DFT results

## Cu2ZrSe3 [P2_1/m, #11]
r2SCAN+rVV10 results
stiffness matrix element C46: 12.6 GPa

## IrAl3 [P6_3/mmc, #194]
r2SCAN results
enthalpy of formation: -0.7 eV per atom

## C14H16AuS6 [P-1, #2]
r2SCAN+rVV10 results
stiffness matrix element C44: 2.6 GPa
stiffness matrix element C55: 21.7 GPa
stiffness matrix element C66: 9.0 GPa
stiffness matrix element C14: -0.4 GPa
stiffness matrix element C15: -14.8 GPa
stiffness matrix element C16: 2.5 GPa

## KTP-type KSnO(AsO4)
r2SCAN results
volume per atom: 16 A^3/atom